Compound  Case  Theory  Remark  Result
amorphous oxide of Ga and Zn in the atomic ratio 2:1  Zn atom (bonded to 3 O; 3.86 Å from the defect) at interstitial H (charge -1; as a hydroxyl; nearest metals Ga at 2.5 Å, Ga at 2.7 Å, Ga at 3.1 Å, Ga at 3.3 Å and Ga at 3.3 Å)  r2SCAN meta-GGA  not checked against measurements; a learned potential made the glass; metals trap two of the electrons; includes a lasting rearrangement of the glass; without the cell's charged background, about 0.2 eV higher per unit of positive charge; with the core hole its sign may differ  Zn 1s XPS binding energy shift (initial-state approximation) referenced to the mean of all Zn sites in the defect-free film 0.59 eV; initial-state Zn 1s core-level binding energy shift relative to the same atom in the defect-free structure 0.05 eV
gas-phase reaction Ti(OMe)3(OiPr) → Ti(OMe)3 + OiPr  -  a collision-limit estimate on r2SCAN-D4//PBE0-D3(BJ)  not checked against measurements  upper limit of log10 k∞ (k∞ in s⁻¹) at 200 °C -24.6; upper limit of log10 k∞ (k∞ in s⁻¹) at 300 °C -16.8; upper limit of log10 k∞ (k∞ in s⁻¹) at 400 °C -11.3